Relaxed structures from a DFT study of N on P's site at the In core of the 90° Shockley partial in InP (F-43m)

They can include metastable forms and reference structures, such as a clean host or a free molecule. Learned potentials proposed many of the starting structures, and made any amorphous part.

The defect in the dipole's cell (In288NP287, charge +3, net moment 1 μB), relaxed in r2SCAN:
576
Lattice="20.4103 -20.5032 0.021 22.9027 20.5032 -0.0398 0 0 16.707" pbc="T T T"
P 11.42 -10.676 0.016
In 21.093 -9.825 0.004
In 28.28 -9.815 0.004
P 21.14 -7.266 0.01
P 28.306 -7.265 0.009
In 16.336 -6.405 0.005
In 23.55 -6.403 0.008
In 30.705 -6.424 0.027
P 30.784 -3.861 0.012
P 37.698 -3.925 -0.004
P 16.476 -3.845 0.007
P 23.693 -3.842 0.005
In 18.928 -2.991 0.011
In 26.099 -2.958 -0.003
P 19.308 -0.45 0.021
In 21.732 0.435 -0.006
P 36.89 2.936 -0.012
P 22.051 2.983 0
In 17.359 3.904 -0.004
In 24.475 3.86 -0.008
P 17.43 6.443 0.01
P 24.591 6.416 -0.004
P 31.883 6.355 0.035
In 34.309 7.24 -0.012
In 12.662 7.285 -0.015
In 19.829 7.281 -0.001
In 27.014 7.257 -0.002
P 12.653 9.815 -0.007
P 19.837 9.831 0.004
P 27.05 9.821 -0.01
In 15.05 10.644 0.038
In 22.234 10.689 -0.012
In 29.469 10.668 -0.001
P 22.182 13.248 -0.021
P 29.44 13.238 -0.027
In 17.397 14.032 -0.004
In 24.585 14.094 -0.031
In 31.867 3.775 0.111
P 15.01 13.187 0.091
In 14.559 0.59 0.216
In 33.188 -3.083 0.289
P 33.938 -0.611 0.899
In 12.036 0.657 1.415
P 36.012 -0.626 1.736
In 12.666 -6.298 2.042
P 12.733 -3.695 1.96
P 30.044 -0.496 2.007
In 4.67 0.434 2.04
In 25.37 0.444 1.998
In 40.869 0.449 2.021
P 4.412 2.981 2.047
P 11.441 3.078 1.989
In 6.76 3.911 1.959
In 13.808 3.987 2.049
In 9.077 7.3 2.049
P 20.848 16.646 2.05
In 23.232 17.511 2.035
P 22.879 20.063 2.014
P 17.66 -17.505 2.073
In 20.073 -16.649 2.067
P 19.932 -14.099 2.081
P 27.101 -14.063 2.067
In 15.036 -13.272 2.094
In 22.333 -13.244 2.076
P 15.041 -10.69 2.092
P 22.298 -10.691 2.084
P 29.456 -10.672 2.091
In 31.864 -9.88 2.096
In 10.214 -9.782 2.105
In 17.469 -9.831 2.097
In 24.699 -9.841 2.079
P 17.519 -7.261 2.106
P 24.729 -7.285 2.087
P 31.848 -7.349 2.098
P 10.23 -7.186 2.084
In 19.948 -6.411 2.1
In 27.122 -6.419 2.09
P 27.226 -3.863 2.081
P 5.206 -3.846 2.085
P 20.095 -3.849 2.109
In 36.518 -3.138 2.1
In 7.635 -3.021 2.102
In 15.273 -2.952 2.075
In 22.524 -2.976 2.092
In 29.622 -3.037 2.095
P 7.129 -0.467 2.052
P 22.922 -0.433 2.071
In 18.228 0.432 2.144
P 18.472 2.983 2.092
P 25.694 2.99 2.069
In 35.553 3.717 2.077
In 28.154 3.82 2.074
In 20.88 3.851 2.09
P 35.513 6.315 2.065
P 20.992 6.406 2.09
P 28.237 6.388 2.08
P 13.846 6.505 2.089
In 30.673 7.228 2.127
In 16.258 7.285 2.101
In 23.397 7.273 2.086
P 16.25 9.823 2.121
P 23.428 9.832 2.08
P 30.703 9.814 2.089
In 18.644 10.671 2.096
In 25.839 10.681 2.077
P 18.591 13.222 2.094
P 25.801 13.245 2.063
In 20.977 14.089 2.072
In 28.214 14.089 2.064
In 34.23 -6.528 2.226
P 15.829 -0.447 2.174
P 33.038 2.883 2.249
P 34.169 -3.993 2.413
In 32.35 0.416 2.648
P 12.045 -0.352 3.91
P 39.584 -0.433 4.04
In 28.82 0.426 4.04
In 37.096 0.43 3.983
In 11.587 -2.896 4.112
P 3.564 -0.457 4.145
P 26.431 -0.44 4.136
In 1.144 0.435 4.137
In 7.837 0.678 4.134
P 14.888 2.991 4.138
P 36.875 2.974 4.142
P 7.922 3.155 4.14
In 39.319 3.838 4.12
In 10.346 3.933 4.094
P 10.267 6.464 4.139
P 29.497 13.294 4.148
P 24.443 16.645 4.13
In 19.646 17.529 4.127
P 21.256 -17.52 4.168
In 23.641 -16.648 4.168
P 16.292 -14.106 4.173
P 23.519 -14.105 4.173
In 18.712 -13.253 4.172
In 25.904 -13.245 4.17
P 11.419 -10.683 4.189
P 18.688 -10.693 4.177
P 25.866 -10.702 4.177
In 28.255 -9.857 4.178
In 13.834 -9.779 4.169
In 21.102 -9.839 4.177
P 21.146 -7.281 4.18
P 28.251 -7.323 4.181
P 13.861 -7.187 4.151
In 30.663 -6.583 4.192
In 16.315 -6.376 4.19
In 23.555 -6.423 4.178
In 9.02 -6.3 4.179
P 30.641 -4.063 4.169
P 23.688 -3.863 4.175
P 37.712 -3.898 4.201
P 16.425 -3.807 4.205
P 9.047 -3.681 4.167
In 3.941 -3.011 4.167
In 18.899 -2.973 4.191
In 26.09 -2.987 4.167
In 14.591 0.433 4.204
In 21.766 0.435 4.188
P 29.351 2.945 4.184
P 22.06 2.985 4.175
In 17.303 3.839 4.177
In 24.487 3.852 4.16
P 31.878 6.348 4.239
P 17.4 6.395 4.19
P 24.604 6.414 4.167
In 34.309 7.228 4.158
In 12.661 7.311 4.176
In 19.803 7.252 4.179
In 27.026 7.269 4.165
P 12.643 9.841 4.182
P 19.827 9.807 4.18
P 27.071 9.839 4.161
In 15.057 10.627 4.216
In 22.224 10.675 4.17
In 29.493 10.707 4.169
P 22.176 13.234 4.16
In 17.4 14.05 4.188
In 24.575 14.085 4.15
P 19.322 -0.435 4.256
In 31.849 3.768 4.33
P 15.03 13.163 4.268
In 32.926 -3.118 4.491
P 32.247 -0.631 5.128
P 30.168 -0.63 5.951
P 36.128 -0.498 6.126
In 40.828 0.437 6.134
In 11.364 0.649 6.094
P 5.217 -3.842 6.249
In 29.583 -3.124 6.243
In 7.643 -3.001 6.235
In 4.687 0.438 6.238
P 4.421 2.984 6.242
P 11.448 3.136 6.242
In 28.119 3.849 6.245
P 35.563 6.402 6.246
In 9.082 7.3 6.232
In 25.843 10.677 6.249
P 25.806 13.243 6.237
In 20.977 14.096 6.245
In 28.219 14.091 6.232
P 20.843 16.656 6.219
In 23.229 17.519 6.217
P 22.866 20.071 6.174
P 17.637 -17.513 6.257
In 20.057 -16.66 6.268
P 19.921 -14.106 6.268
P 27.104 -14.056 6.273
In 22.325 -13.253 6.271
In 15.078 -13.226 6.261
P 15.056 -10.657 6.253
P 22.289 -10.699 6.272
P 29.459 -10.668 6.265
In 24.691 -9.851 6.277
In 31.861 -9.857 6.296
In 10.214 -9.786 6.278
In 17.485 -9.821 6.261
P 17.532 -7.259 6.261
P 24.715 -7.296 6.274
P 31.849 -7.324 6.304
P 10.226 -7.19 6.276
In 19.959 -6.41 6.266
In 27.11 -6.446 6.272
In 12.667 -6.326 6.26
P 20.102 -3.853 6.265
P 27.189 -3.895 6.268
P 12.732 -3.725 6.263
In 22.53 -2.984 6.263
In 36.511 -3.045 6.272
In 15.242 -2.919 6.309
P 7.145 -0.443 6.251
P 22.925 -0.442 6.274
In 18.068 0.44 6.316
In 25.339 0.458 6.253
P 18.449 2.981 6.277
P 25.674 3.001 6.258
In 20.87 3.841 6.262
In 35.648 3.842 6.27
In 6.766 3.919 6.32
In 13.882 3.93 6.259
P 20.99 6.4 6.266
P 28.226 6.41 6.262
P 13.842 6.461 6.256
In 16.249 7.275 6.282
In 23.398 7.265 6.255
In 30.659 7.254 6.304
P 16.247 9.814 6.304
P 23.431 9.827 6.256
P 30.697 9.831 6.266
In 18.644 10.659 6.269
P 18.599 13.207 6.266
In 34.242 -6.519 6.371
P 15.57 -0.364 6.417
P 33.226 2.942 6.427
P 34.194 -3.978 6.486
In 33.846 0.466 6.816
P 10.535 -0.508 8.154
In 29.119 0.436 8.193
In 37.365 0.404 8.16
In 13.844 -9.808 8.349
P 13.892 -7.23 8.33
P 37.698 -3.924 8.35
In 3.975 -2.993 8.35
In 11.298 -3.002 8.283
In 26.099 -2.958 8.348
P 39.756 -0.453 8.264
P 26.627 -0.431 8.266
In 1.144 0.434 8.316
In 21.728 0.437 8.339
P 36.89 2.937 8.339
P 29.386 2.976 8.311
In 24.475 3.861 8.345
In 39.304 3.852 8.313
In 10.29 3.973 8.35
P 24.591 6.417 8.35
P 10.262 6.494 8.326
In 34.309 7.24 8.339
In 12.668 7.289 8.348
P 12.655 9.818 8.35
P 27.05 9.824 8.344
In 22.238 10.694 8.345
P 29.44 13.242 8.331
P 22.188 13.253 8.335
In 24.592 14.101 8.327
P 24.47 16.663 8.304
In 19.644 17.494 8.314
P 21.289 -17.515 8.358
In 23.691 -16.653 8.387
P 16.288 -14.092 8.354
P 23.535 -14.105 8.36
In 18.707 -13.239 8.354
In 25.924 -13.247 8.385
P 11.42 -10.676 8.369
P 18.68 -10.679 8.356
P 25.893 -10.693 8.367
In 21.093 -9.825 8.356
In 28.279 -9.811 8.351
P 21.14 -7.266 8.36
P 28.305 -7.262 8.36
In 8.947 -6.39 8.369
In 16.336 -6.403 8.352
In 23.55 -6.403 8.357
In 30.705 -6.425 8.382
P 30.783 -3.861 8.366
P 8.855 -3.814 8.372
P 16.476 -3.841 8.351
P 23.693 -3.843 8.355
In 18.928 -2.989 8.358
P 3.599 -0.44 8.352
P 19.303 -0.447 8.36
In 8.198 0.514 8.368
P 7.944 3.043 8.418
P 22.05 2.984 8.351
P 14.969 3.123 8.389
In 17.362 3.913 8.378
P 31.883 6.356 8.388
P 17.434 6.451 8.372
In 19.833 7.287 8.358
In 27.014 7.259 8.352
P 19.841 9.836 8.361
In 15.052 10.646 8.393
In 29.469 10.671 8.356
P 15.011 13.189 8.446
In 17.398 14.033 8.35
In 31.867 3.775 8.462
In 33.187 -3.083 8.643
In 14.527 0.614 8.584
P 33.936 -0.612 9.251
In 12.031 0.639 9.868
P 36.011 -0.627 10.088
P 12.758 -3.73 10.317
In 25.369 0.445 10.349
P 17.645 -17.507 10.429
In 20.051 -16.646 10.429
P 19.924 -14.095 10.438
In 15.033 -13.272 10.444
In 22.325 -13.237 10.441
P 15.04 -10.69 10.443
P 22.292 -10.685 10.44
P 29.451 -10.652 10.441
In 17.467 -9.829 10.446
In 24.689 -9.822 10.44
P 24.724 -7.271 10.443
P 10.236 -7.191 10.447
In 19.947 -6.409 10.449
In 27.12 -6.415 10.442
In 12.678 -6.324 10.397
P 27.225 -3.86 10.434
P 5.248 -3.799 10.448
In 22.523 -2.974 10.44
In 29.621 -3.035 10.449
In 15.288 -2.947 10.426
P 30.043 -0.495 10.361
P 22.92 -0.431 10.416
In 4.763 0.447 10.45
In 40.865 0.448 10.37
P 25.696 2.991 10.419
P 11.353 3.051 10.436
In 35.55 3.716 10.427
In 28.156 3.82 10.426
In 20.89 3.854 10.448
P 35.512 6.314 10.416
P 20.999 6.41 10.446
P 28.238 6.389 10.434
In 9.056 7.328 10.405
In 23.403 7.28 10.441
P 23.438 9.841 10.435
P 30.704 9.814 10.444
In 25.849 10.697 10.431
P 18.588 13.217 10.448
P 25.822 13.265 10.418
In 20.975 14.086 10.427
In 28.236 14.128 10.421
P 20.846 16.643 10.403
In 23.231 17.509 10.39
P 22.874 20.059 10.358
P 27.122 -14.126 10.471
In 31.865 -9.881 10.454
In 10.215 -9.785 10.462
P 17.519 -7.259 10.454
P 31.848 -7.35 10.454
P 20.094 -3.847 10.457
In 36.517 -3.139 10.453
In 7.662 -2.892 10.502
P 15.836 -0.441 10.512
In 18.234 0.43 10.487
P 4.494 2.992 10.468
P 18.487 2.981 10.456
In 13.737 3.967 10.452
P 13.831 6.487 10.453
In 30.674 7.229 10.481
In 16.245 7.274 10.461
P 16.243 9.814 10.477
In 18.637 10.666 10.452
In 34.229 -6.529 10.581
P 7.254 -0.309 10.567
P 33.036 2.883 10.601
In 6.899 3.826 10.662
P 34.168 -3.993 10.766
In 32.349 0.416 11.001
P 12.182 -0.411 12.251
In 37.09 0.428 12.333
P 39.576 -0.438 12.386
In 28.819 0.427 12.394
P 21.238 -17.521 12.521
In 23.62 -16.651 12.521
P 16.283 -14.104 12.527
P 23.52 -14.101 12.526
In 18.702 -13.247 12.524
In 25.907 -13.229 12.523
P 11.423 -10.689 12.542
P 18.682 -10.687 12.529
P 25.859 -10.69 12.531
In 13.837 -9.785 12.525
In 21.094 -9.831 12.53
In 28.248 -9.846 12.531
P 21.141 -7.273 12.534
P 28.249 -7.314 12.535
P 13.867 -7.195 12.512
In 30.662 -6.581 12.546
In 16.318 -6.379 12.541
In 23.549 -6.409 12.531
In 9.025 -6.283 12.535
P 30.64 -4.061 12.523
P 23.684 -3.852 12.528
P 9.068 -3.663 12.528
In 3.937 -3.003 12.52
In 18.904 -2.975 12.543
In 26.089 -2.986 12.521
In 11.613 -2.92 12.461
P 3.544 -0.461 12.481
P 26.428 -0.438 12.489
In 1.133 0.434 12.479
In 21.773 0.434 12.538
P 29.351 2.946 12.537
P 14.893 2.978 12.495
P 22.073 2.984 12.528
P 36.863 2.971 12.495
N 7.936 3.158 12.504
In 17.301 3.838 12.533
In 39.302 3.84 12.472
In 10.028 3.915 12.468
In 24.496 3.855 12.513
P 10.21 6.45 12.482
P 17.4 6.391 12.545
P 24.609 6.417 12.521
In 34.31 7.224 12.511
In 12.622 7.269 12.535
In 19.802 7.251 12.533
In 27.03 7.274 12.519
P 12.626 9.808 12.537
P 19.827 9.805 12.533
P 27.076 9.846 12.515
In 22.224 10.674 12.524
In 29.497 10.716 12.523
P 22.177 13.233 12.513
P 29.505 13.305 12.503
In 17.391 14.041 12.541
In 24.577 14.085 12.503
P 24.443 16.643 12.483
In 19.64 17.523 12.478
P 37.706 -3.906 12.554
P 16.433 -3.811 12.555
P 19.331 -0.439 12.601
In 14.64 0.421 12.585
In 8.226 0.967 12.609
P 31.879 6.346 12.592
In 15.038 10.609 12.571
P 15.022 13.148 12.621
In 31.849 3.766 12.684
In 32.926 -3.117 12.845
P 32.247 -0.63 13.482
In 10.949 0.669 14.156
P 30.168 -0.628 14.304
In 6.896 3.836 14.346
P 36.13 -0.499 14.481
P 7.091 -0.362 14.521
In 40.813 0.434 14.48
P 4.487 2.999 14.534
P 11.351 3.133 14.513
P 22.846 20.064 14.51
P 17.615 -17.517 14.606
In 20.028 -16.656 14.608
P 19.911 -14.102 14.616
P 27.12 -14.12 14.576
In 15.076 -13.226 14.619
In 22.315 -13.245 14.61
P 15.056 -10.656 14.613
P 22.282 -10.691 14.622
P 29.453 -10.654 14.618
In 31.859 -9.859 14.647
In 10.217 -9.79 14.628
In 17.483 -9.819 14.618
In 24.681 -9.832 14.622
P 17.531 -7.257 14.618
P 24.711 -7.281 14.625
P 10.233 -7.196 14.621
In 19.957 -6.408 14.623
In 27.109 -6.444 14.629
In 12.672 -6.324 14.619
P 20.102 -3.851 14.623
P 27.189 -3.893 14.623
P 5.231 -3.822 14.594
P 12.741 -3.728 14.625
In 29.582 -3.122 14.597
In 22.528 -2.981 14.621
In 36.51 -3.046 14.625
In 7.641 -2.91 14.559
P 22.923 -0.44 14.63
In 4.66 0.45 14.561
In 25.338 0.458 14.608
P 18.466 2.974 14.619
P 25.677 3.001 14.613
In 20.882 3.841 14.611
In 28.121 3.85 14.599
In 35.646 3.84 14.627
In 13.797 3.893 14.577
P 13.824 6.432 14.606
P 20.994 6.4 14.617
P 28.227 6.41 14.615
P 35.562 6.401 14.602
In 9.061 7.32 14.574
In 16.231 7.258 14.631
In 23.402 7.267 14.607
P 23.435 9.829 14.608
P 30.7 9.831 14.617
In 18.635 10.65 14.62
In 25.848 10.683 14.602
P 18.592 13.2 14.619
P 25.814 13.25 14.589
In 20.971 14.09 14.597
In 28.228 14.109 14.584
P 20.835 16.649 14.571
In 23.22 17.513 14.565
P 31.848 -7.326 14.656
In 34.24 -6.52 14.723
In 15.25 -2.932 14.663
In 18.098 0.432 14.672
In 30.661 7.254 14.657
P 16.237 9.801 14.656
P 34.193 -3.979 14.839
P 15.618 -0.387 14.78
P 33.224 2.941 14.782
In 33.847 0.465 15.171
P 10.519 -0.463 16.409
In 29.118 0.436 16.548
In 37.366 0.404 16.516
In 11.281 -2.947 16.614
P 39.758 -0.453 16.621
P 26.627 -0.43 16.621
P 7.935 3.021 16.573
In 10.273 3.97 16.649
P 21.279 -17.515 16.675
In 23.681 -16.65 16.654
P 16.289 -14.093 16.71
P 23.532 -14.103 16.691
In 18.707 -13.239 16.709
In 25.923 -13.246 16.666
P 18.68 -10.679 16.712
P 25.892 -10.693 16.694
In 13.843 -9.804 16.709
P 13.889 -7.224 16.694
In 8.948 -6.391 16.701
P 8.854 -3.819 16.676
In 3.963 -3.004 16.685
P 3.544 -0.455 16.659
In 1.106 0.433 16.652
In 8.167 0.48 16.656
P 29.386 2.976 16.666
P 14.968 3.103 16.686
In 39.303 3.852 16.671
P 10.255 6.493 16.66
P 24.458 16.655 16.653
In 19.643 17.494 16.668
